## YScO₃ (yttrium scandate) (Pnma, #62), Fe_Sc, 25% Fe-doped
SCAN+rVV10 results
net spin moment of the cell: 5 μB
largest spin moment on one atom: 4.126 μB

## ordered BaSe₀.₂₅Te₀.₇₅ (Cmmm, #65), Va_Ba⁰ (next to 2 Se and 4 Te), 32-atom simulation cell
vdW-DF2 results
remark: doubtful: the moment doesn't fit the electron count, so bands are partly filled on this k-mesh
net spin moment of the cell: 1.18 μB
largest spin moment on one atom: 0.297 μB

## Mg₄Zn₃O₇ (R3m, #160), N_O (site 5 of 7), 14.3% N-doped
DFT (PBEsol) results
remark: doubtful
net spin moment of the cell: 0.234 μB
largest spin moment on one atom: 0.149 μB

## Rb₂KTlI₄ (P2/m, #10), Va_Tl⁰, 32-atom simulation cell
DD-r2SCANH results
net spin moment of the cell: 1 μB
largest spin moment on one atom: 0.110 μB